First-principles data

rutile GeO2 (space group P42/mnm), missing Ge atom, charge -3, spin 1/2, about C1 symmetry, nucleus: O with 3 Ge at 1.87 to 1.91 Å, 2.65 Å from the atom with the most spin by HSE06 -> ¹⁷O Fermi contact term -4.26 MHz, oxygen-17 anisotropic hyperfine constant b, defined by A∥ = a + 2b -3.85 MHz, e²qQ/h for ¹⁷O 7.62 MHz, η_Q 0.14, N↑ − N↓ in the atom's Voronoi cell 0.018 electrons, integrated s spin density inside the atomic PAW sphere 0.001 electrons
an isolated pair of neutral Ge and Cs atoms, lowest electronic state found, relative to the separate atoms by scalar-relativistic Hartree-Fock (remark: not checked against measurements) -> interaction potential at an internuclear distance of 1.3 Å 68.11 eV, interaction potential at an internuclear distance of 1.4 Å 48.08 eV, interaction potential at an internuclear distance of 1.5 Å 34.08 eV, interaction potential at an internuclear distance of 1.6 Å 24.24 eV, interaction potential at an internuclear distance of 1.8 Å 12.49 eV, interaction potential at an internuclear distance of 2 Å 6.638 eV
gaseous Ru(allyl)I(CO)3, name: (allyl)tricarbonyliodoruthenium by ωB97M-V//ωB97X-D3(BJ) -> I 5p AO contribution to the ionized MO (vertical ionization) 88 %, C 2p AO contribution to the ionized MO (vertical ionization) 5 %, Ru 4d AO contribution to the ionized MO (vertical ionization) 4 %, RMS radius of the orbital vacated by vertical ionization 1.7 Å
amorphous InGaZnO4 (a-InGaZnO4), O atom (bonded to 1 Ga and 2 Zn; to 1 Ga and 3 Zn without the defect; 2.48 Å from the defect) at an O vacancy (charge +2; the missing O was bonded to 1 In, 2 Ga and 1 Zn; nearest metals In at 2.3 Å, Zn at 2.3 Å, Ga at 2.4 Å, Ga at 2.7 Å and Ga at 2.9 Å) by HSE06 on r2SCAN geometries (remark: such values missed their lab check; a learned potential made the glass; includes a lasting rearrangement of the glass; the sign means little, as η is near 1) -> ¹⁷O C_Q -3.44 MHz
Mo(111) slab with a C6H6 adsorbate layer, cell cross-section 1.2 nm^2 by optB88-vdW//rev-vdW-DF2 (remark: not checked against measurements) -> mean energy of adsorption per adsorbed species at 0.8 nm⁻² (more negative = stronger binding, zero = unbound) -1.79 eV, mean energy of adsorption per adsorbed species at 1.7 nm⁻² (more negative = stronger binding, zero = unbound) -1.75 eV, mean energy of adsorption per adsorbed species at 2.5 nm⁻² (more negative = stronger binding, zero = unbound) -1.63 eV, mean energy of adsorption per adsorbed species at 3.3 nm⁻² (more negative = stronger binding, zero = unbound) -1.30 eV
one Ni atom on a free-standing 1H-MoSe2 sheet with a MoSe3 vacancy complex cut from the top side, three Se neighbours of the missing Mo being absent, initial adsorption site, atom arriving from below by r2SCAN+rVV10 (remark: this method missed its lab check) -> out-of-plane position relative to the sheet center plane -0.43 Å
zinc-blende ZnSe, H–H complex (H_i–H_i), ground-state configuration in each charge state by DD-r2SCAN (remark: the pair may not be bound; not checked against measurements) -> (0/2+) CTL above the VBM 0.29 eV, pressure coefficient of the (+2/0) charge transition level with respect to the valence band edge -80 meV/GPa, pressure coefficient of E_C − ε(+2/0) 150 meV/GPa
Σ43 (335)[1-10] symmetric tilt grain boundary in rock-salt HfN by r2SCAN -> d_min(Hf-Hf) 3.01 Å, minimum Hf–N separation 2.07 Å, d_min(N-N) 2.88 Å
polar Pca2_1 Hf0.5Zr0.5O2(001) slab between the (0001) faces of two zirconium electrodes shorted together, ordered alloy, 8 cation layers thick, Zr (hcp) strained to the film's in-plane lattice, single-domain state, abrupt interfaces, polarization zero at cubic fluorite by r2SCAN+rVV10 (remark: not checked against measurements) -> minimum in-plane principal strain applied to the electrode to match the film (positive for tension) -6.6 %, maximum principal strain of the electrode matched to the film (tensile positive) -6.4 %
amorphous In-Zn oxide (In:Zn = 1:1), O atom (bonded to 3 In and 1 Zn; 3.12 Å from the defect) at an O vacancy (charge 0; the missing O was bonded to 2 In and 1 Zn; nearest metals In at 1.7 Å, Zn at 1.7 Å, In at 1.8 Å, Zn at 3.4 Å and Zn at 3.5 Å) by r2SCAN (remark: such values missed their lab check; a learned potential made the glass; the sign means little, as η is near 1) -> ¹⁷O C_Q -2.16 MHz, asymmetry parameter η of the electric field gradient tensor 0.96
bare Ru(0001), reaction HfCp(NMe2)3 → C11H22HfN3* + H* (by C-H scission; HfCp(NMe2)3 = (cyclopentadienyl)tris(dimethylamido)hafnium) at a full inhibitor layer of hexanethiol (bound by HexSH → C6H13S* + ½ H2; 5.7 per nm²), 1.57 nm² cell by optB88-vdW//r2SCAN+rVV10 (remark: not checked against measurements; from a constrained structure, not a true saddle; the inhibitors move aside, over an unknown barrier) -> E_TS − E(separated reactants) 7.49 eV, energy barrier with respect to the adsorbed state 8.14 eV, ΔE_TS = E_TS(with inhibitor) − E_TS(without inhibitor), best site on each surface 9.66 eV
Cl⁻ formation from gaseous ZrCl3(OCH2CF3) by electron-induced ion-pair dissociation, leaving a rearranged ZrCl2(OCH2CF3)⁺ fragment by ωB97M-V//ωB97X-D3(BJ) (remark: not checked against measurements) -> 0 K thermochemical limit for the reaction 8.21 eV
gaseous HONO, name: nitrous acid by binary-encounter-Bethe (BEB) theory on Hartree-Fock orbitals with an ωB97M-V threshold -> σ_max (total electron-impact ionization) 4.39 Å²
oxidative addition CoCl2(g) + HCl(g) → CoHCl3(g) by ωB97M-V//ωB97X-D3(BJ) (remark: this method missed its lab check on activation energies; the saddle lies below the product; spin-contaminated) -> activation enthalpy ΔH‡ at 298 K for the doublet pathway from isolated reactants 229.8 kJ/mol
a 3-atom Ru cluster on bare bixbyite In2O3(111), lowest form found, including any reaction with the surface by r2SCAN+rVV10 (remark: it reacts with the surface, and a lower structure may well be missing) -> r_min(Ru-Ru) within the cluster 2.39 Å, minimum distance to surface O atoms 1.84 Å, total Bader charge of the cluster 1.56 e, Hirshfeld-partitioned net spin moment on the supported cluster 1.0 μB, cluster adhesion energy referenced to the unrelaxed gas-phase cluster in its supported shape (positive means bound) 8.08 eV
gas-phase dissociative electron attachment e⁻ + BMe2(StBu) → BMe(StBu) + CH3⁻ by r2SCAN-D4//ωB97X-D3(BJ) (remark: not checked against measurements) -> 0 K thermochemical limit for the reaction 3.93 eV
gas-phase dissociation GeCl2(OiPr)⁻ → GeCl2 + OiPr⁻ by ωB97M-V//ωB97X-D3(BJ) (remark: not checked against measurements) -> energy of dissociation at 0 K 3.57 eV
β-Si3N4(0001) with 6.0 NH2 and 6.0 NH per nm², N atom (in Cl2H3HfN2; bonded to H, N and Hf) of the adsorbed product of the step N-HfCl3* + N2H4 → N-HfCl2(NHNH2)* + HCl (earlier: HfCl4 binds at N-H and loses Cl as HCl), coverage 0.67 per nm² by PBEsol ΔSCF on r2SCAN+rVV10 geometries (remark: not checked against measurements; the product may have lower forms) -> BE(N 1s) − BE(N 1s, N bonded to 2 H and N in N2H4 gas) -3.67 eV
isolated Ta atom on substrate-free 1H-MoS2 single layer with two side-by-side through-thickness S divacancies, adatom binding site, substrate supercell of 77 atoms by r2SCAN+rVV10 -> top filled electronic level, measured from the vacuum level on the side where the atom sits -5.34 eV, LUMO energy relative to the vacuum level on the atom's side -4.92 eV
Mo(N(CH3)2)2 on Si-terminated Mo3Si(110) by rev-vdW-DF2 -> q_Bader(ads) -0.74 e, Δφ on adsorption at 1.35 nm² per adsorbate -1.06 eV, highest harmonic wavenumber of the adsorbate 3001 1/cm
Ta2C (space group P-3m1) by PBEsol on r2SCAN geometries -> formation energy from the elements (against diamond) -0.67 eV atom⁻¹
alpha-quartz SiO2 (space group P3221), Al on Si's site, charge +1, spin 1, about C2 symmetry, nucleus: Si with 4 O at 1.60 to 1.61 Å, 3.73 Å from the atom with the most spin, mean of 2 alike by r2SCAN on HSE06 geometries (remark: HSE06, which gave the structure, may spread the hole too far) -> N↑ − N↓ in the atom's Voronoi cell -0.002 electrons
gas-phase formation of Hf(SiCl3)Cl3 and HCl from HfCl4 and SiHCl3 by silylation by CCSD(T)//ωB97X-D3(BJ) (remark: not checked against measurements) -> reaction enthalpy ΔH_r (298 K) 195.6 kJ/mol
process HNC(g) + e⁻ → NH(g) + C⁺(g) + 2e⁻, parent molecule: hydrogen isocyanide by B2GP-PLYP-D3(BJ)//ωB97X-D3(BJ) (remark: this method's mean absolute error is over its lab check's limit) -> 0 K thermochemical limit for the reaction 20.28 eV
the aqueous cleavage of the Si-O bond of Si(OSiH3)2(OH)-OH (a cluster model of SiO2) by H3PO4, 3 further explicit waters, etchant at 1 mol/L, associative path by PBE0-D3(BJ)/SMD//B3LYP-D4 (remark: this method missed its lab check; the change with temperature is unreliable) -> base-10 logarithm of the per-bond Eyring rate in s⁻¹ at 80 °C and an etchant concentration of 1 mol L⁻¹ 2.0, base-10 logarithm of the per-bond Eyring rate in s⁻¹ at 160 °C and an etchant concentration of 1 mol L⁻¹ 2.0
cleavage of the Zn–O bond of the Zn(OH)(H2O)2–OZn(OH)(H2O)2 cluster by HF in aqueous solution (model of In, Ga, Zn or Sn oxide, e.g. IGZO or ITO), plus 3 explicit H2O, etchant conc. 1 M, route beginning with attachment of the incoming group to the metal by LC-ωPBE-D3(BJ)/SMD//B3LYP-D4 (remark: this method missed its lab check; the change with temperature is unreliable; the metal has fewer neighbors than in many solids, so may react far more easily than its film; the metal may hold too few waters; ωB97M-V's barriers on metals are below measured ones; forms with a further bridge, which can be much lower, were left out) -> base-10 logarithm of the per-bond Eyring rate in s⁻¹ at 80 °C and an etchant concentration of 1 mol L⁻¹ 6.9
Zr at the fcc Cu Σ13 (320)[001] symmetric tilt boundary, Cu substitutional site, 1.7 Å off the boundary plane, 1 solute/0.69 nm² by r2SCAN (remark: this method missed its lab check) -> E_seg vs. substitutional solute in bulk Cu (E_seg < 0: segregation favored) -0.83 eV
amorphous Ga-Zn oxide (Ga:Zn = 1:5), O atom (bonded to 1 Ga and 2 Zn; 3.26 Å from the defect) at an O vacancy (charge 0; the missing O was bonded to 1 Ga and 2 Zn; nearest metals Ga at 1.6 Å, Zn at 1.6 Å, Zn at 1.7 Å, Zn at 3.2 Å and Ga at 3.3 Å) by LAK on r2SCAN geometries (remark: such values missed their lab check; a learned potential made the glass; the sign means little, as η is near 1) -> ¹⁷O C_Q 4.46 MHz
m-HfO2, P atom occupying a Hf lattice site, total magnetic moment 1 μB for q = 0 and 0 μB for q = -1 by HSE06 (remark: one charge is never the lowest (negative U); such barriers missed their lab check, and real ones can be far lower) -> height of the crossing point above the initial-state minimum in the configuration coordinate diagram, electron capture at q = 0 0.53 eV, ΔE_b for e⁻ capture (Marcus), initial charge state 0 0.59 eV
clean (10-10) surface of AlN, C atom (bonded to 3 H and N; one of 4 alike) of intact adsorbed SiMe2(NMe2)2, adsorbate coverage of 1.08 per nm² by r2SCAN ΔSCF on r2SCAN+rVV10 geometries (remark: not checked against measurements; at best metastable, as a reacted form is lower) -> C 1s core-level shift with respect to C bound to 3 H and N in gaseous bis(dimethylamino)dimethylsilane 0.49 eV, initial-state component of the C 1s chemical shift with respect to C with one N and 3 H neighbours in bis(dimethylamino)dimethylsilane vapour 1.78 eV, screening contribution to ΔBE(C 1s) relative to C bonded to 3 H and N in gaseous (CH3)2Si[N(CH3)2]2 -1.29 eV
amorphous In-Ga-O with In:Ga = 1:1, In atom (bonded to 6 O; 3.22 Å from the defect) at an O vacancy holding two H (charge +2; as one H on metal and a hydroxyl; the missing O was bonded to 1 In and 2 Ga; nearest metals Ga at 1.6 Å, In at 2.1 Å, Ga at 2.7 Å, Ga at 3.0 Å and In at 3.2 Å) by LAK on r2SCAN geometries (remark: such values missed their lab check, which had only other elements; a learned potential made the glass) -> ¹¹⁵In quadrupolar coupling constant C_Q 174 MHz
amorphous Al2O3 film on amorphous InGaZnO4, model's 4 Zn atoms bonded to five O in the amorphous InGaZnO4 in a stack by PBEsol on HSE06 geometries (remark: atoms' shifts narrowly missed their lab check; one small model of the interface) -> average initial-state Zn 2p core-level shift relative to the mean binding energy inside the amorphous InGaZnO4 -0.09 eV, lower end of the range of initial-state Zn 2p binding energy shifts from the average line inside the amorphous InGaZnO4 -0.41 eV, highest initial-state contribution to the zinc 2p binding-energy shift relative to the mean line inside the a-InGaZnO4 0.15 eV